Simulation summary

CoSi2 (space group Fm-3m), fluorite-type structure, in shear on (111) along [1-10], other stresses relaxed | r²SCAN | ε_⊥ (normal to the slip plane) at shear strain γ = 1.4% 0.0 % | ε_⊥ (normal to the slip plane) at shear strain γ = 3.5% -0.1 % | ε_⊥ (normal to the slip plane) at shear strain γ = 7% -0.3 % | ε_⊥ (normal to the slip plane) at shear strain γ = 10.5% -0.9 %